Mg2AgZn16 in R3m / DFT (r2SCAN) / width of the energy range where the principal components of Re ε differ in sign: 0.00 eV / ⟨ε2^inter⟩ (800–2500 nm): 70
La2ZnAl in Pmm2 / DFT (r2SCAN) / width of the energy range where the principal components of Re ε differ in sign: 0.00 eV / ⟨ε2^inter⟩ (800–2500 nm): 41